Computed values

Crystal, Symmetry, System, Theory, Remark, Result
corundum (Al2O3), -, "La_Al-Vac_O complex, charge -1, spin 1/2, about C1 symmetry, nucleus: Al with 5 O at 1.85 to 2.08 Å, 2.85 Å from the atom with the most spin", HSE06, -, quadrupole coupling eQVzz/h of ²⁷Al -12.1 MHz; field-gradient asymmetry η 0.23; net spin on the atom (in its Voronoi cell) 0.088 electrons; net s spin on the atom (in its PAW sphere) 0.024 electrons; net p spin on the atom (in its PAW sphere) 0.018 electrons; net d spin on the atom (in its PAW sphere) 0.004 electrons
monoclinic ZrO2, P21/c, "Al on Zr's site next to N on O's site, charge +1, spin 1/2, on the O site with 3 Zr at a mean 2.09 Å, about C1 symmetry, nucleus: Al with 4 O at 1.79 to 2.08 Å and 1 N at 1.93 Å, part of the defect, 1.93 Å from the atom with the most spin", DD-PBE0 on HSE06 geometries, this charge is never the stable one, quadrupole coupling eQVzz/h of ²⁷Al -7.11 MHz; net spin on the atom (in its Voronoi cell) -0.002 electrons
2H-AlN, -, "Os_Al defect, charge 0, spin 1/2, about Cs symmetry, nucleus: Al with 4 N at 1.89 to 1.92 Å, 3.3 Å from the atom with the most spin, mean of 2 alike", DD-PBE0 on HSE06 geometries, -, quadrupole coupling eQVzz/h of ²⁷Al 3.35 MHz; net spin on the atom (in its Voronoi cell) 0.002 electrons
ordered Hf0.5Zr0.5O2, Pc, "Al_Hf-N_O complex, polar orthorhombic phase, Hf and Zr in alternate (001) planes, charge +3, spin 1/2, on the O site with 2 Hf and 1 Zr at a mean 2.11 Å, about C1 symmetry, nucleus: Al with 4 O at 1.79 to 1.89 Å, 1 N at 1.94 Å, 1 Hf at 2.91 Å and 1 Zr at 2.93 Å, part of the defect, 1.94 Å from the atom with the most spin", DD-PBE0 on HSE06 geometries, -, quadrupole coupling eQVzz/h of ²⁷Al 12.9 MHz; net spin on the atom (in its Voronoi cell) 0.017 electrons
MgO, Fm-3m, "Al_Mg-B_Mg complex, charge +1, spin 1/2, about Cs symmetry, nucleus: Al with 6 O at 1.91 to 2.07 Å, part of the defect, 3.5 Å from the atom with the most spin", HSE06, "the sign means little, as η is near 1", quadrupole coupling eQVzz/h of ²⁷Al -2.30 MHz; field-gradient asymmetry η 0.91
o-HfO2, Pca2_1, "Al_Hf-Ti_Hf complex, charge 0, spin 1/2, about C1 symmetry, nucleus: Al with 6 O at 1.88 to 2.03 Å, part of the defect, 1.88 Å from the atom with the most spin", HSE06, "a lower, rearranged state exists; the electron may be partly the host's own", quadrupole coupling eQVzz/h of ²⁷Al -5.46 MHz; field-gradient asymmetry η 0.53; net spin on the atom (in its Voronoi cell) -0.010 electrons; net s spin on the atom (in its PAW sphere) -0.004 electrons; net p spin on the atom (in its PAW sphere) -0.005 electrons; net d spin on the atom (in its PAW sphere) -0.001 electrons